First-principles data

Calculations on S substituting for Al at the Σ3 (112)[1-10] symmetric tilt grain boundary in CsCl-type NiAl (one solute atom per 0.80 nm²) with DFT (r2SCAN) (remark: not checked against measurements) yield an energy of the solute at its most stable segregation site minus that on a substitutional site in bulk NiAl of -0.82 eV.